First-principles data

Within DFT-PBEsol, Mg7SSe6 [Imm2] is found to have a hole effective mass (harmonic mean over directions) of 0.814 mₑ. Sb4Se3Te3 [Pm] (-1% uniaxial strain along [100]) was studied in PET-OMAD-S+D3(BJ) (machine-learned potential), where its strain energy per atom equals 0.332 meV/atom and its σ_uniaxial (tensile > 0) equals -0.389 GPa. Hf3Sn2Se6Te4 [P3m1] was studied in PBE+D3(BJ), where its cell volume per atom equals 27.0 Å3/atom. Sr2ZrNbO6 [P4/mmm] was studied in PW91 (remark: doubtful: it includes the strain energy of another functional's geometry), where its formation enthalpy equals -3.21 eV/atom. CdHgSTe [R3m] (-1.5% isotropic strain within the (0001) plane) was studied in Stillinger-Weber (force field), where its strain energy per atom equals 3.664 meV/atom and its average in-plane stress (σxx + σyy)/2 (tensile > 0) equals -1.347 GPa. Within HSE06@PBE, W2MoO9 [Cmmm] is found to have a calculated minimum vertical band gap of 2.631 eV. Within DFT-PBE, RhCoCuNi [Pmm2] (ordered Pmm2 structure with 100% unlike-atom pairs) is found to have a lattice constant a of 2.564 Å, a lattice parameter b of 4.213 Å, a c lattice constant of 4.505 Å, a ρ of 9.696 g cm⁻³ and an average nearest-neighbour interatomic distance of 2.533 Å. Within Stillinger-Weber (force field), Zn5S3Se2 [R3m] ([11-20], [1-100] shear strain component = +1.5%) is found to have a strain energy per atom of 0.450 meV/atom and a shear stress τ of 0.469 GPa.